Computed values

gaseous TaCl4(NC4H8)⁻, doublet, anion of: tetrachloro(pyrrolidino)tantalum / ωB97X-D3(BJ) / largest chlorine–tantalum–nitrogen bond angle: 110 °
gaseous TaCl4(NEt2)⁺, doublet, cation of: tetrachloro(diethylamido)tantalum / ωB97X-D3(BJ) (remark: the ion is at best metastable) / largest chlorine–tantalum–nitrogen bond angle: 127 °
gaseous TaCl4(NHtBu)⁻, doublet, anion of: (tert-butylamido)tetrachlorotantalum / ωB97X-D3(BJ) / largest chlorine–tantalum–nitrogen bond angle: 112 °